Computed values

We ran BEEF-vdW on the Ag interstitial in monoclinic O₆ReTa [P2₁] and found that its change in total magnetization of the cell upon insertion of one Ag atom is 0.00 μ_B.
We ran HSE06+D3 on TlCd2InO2(OH)4F2 [P1] and found that its total magnetic moment per atom is 0.00 μB/atom.
We ran r2SCAN+U+rVV10 on tetragonal KNiS₄V [P4₂/mnm] and found that its total magnetic moment per atom is 0.00 μB/atom.
When CaHf4O9 [P-1] is calculated with r²SCAN, the calculated band gap is 5.04 eV.
When Cs2NaCaH5 [I4mm] is calculated with r2SCAN+rVV10, the modulus of rigidity is 12 GPa and the modulus of elasticity in tension is 28 GPa.
When tetragonal OScTi₂ [P4/nmm] is calculated with r²SCAN, the E_form is -1.56 eV/atom.
We ran r²SCAN on the (11̄0) surface plane of triclinic InMg₆Se₇Te₇Zn₇ [P1] (remark: may be polar) and found that its surface energy is 0.47 J m⁻².
We ran r2SCAN, with faces that a learned potential relaxed and DFT didn't on orthorhombic GeN₂TeZr₆ [Pmmn] and found that its E_form of a 5 nm particle from MLFF-relaxed slabs not re-relaxed in DFT is -1.009 eV/atom.
We ran r2SCAN+rVV10 on rhombohedral KNa₃Pb₄Se₄Te₂ [R3̄m] and found that its total magnetic moment per atom is 0.00 μB/atom.
We ran r²SCAN on the (0001) surface plane of rhombohedral nickel metasilicate [R3̄] and found that its surface energy is 1.04 J m⁻².
We ran r2SCANh on K3WAsSe3 [Pnma] and found that its calculated band gap is 2.01 eV.
When rhombohedral GaSSi [R3̄m] is calculated with optB86b-vdW, the calculated band gap is 0.86 eV.